First-principles data

With SevenNet-l3i5 (machine-learned potential), we obtain for V4GaGe (P4/mmm) (-2% biaxial strain in the (001) plane) a cell volume per atom of 13.7 Å³ per atom.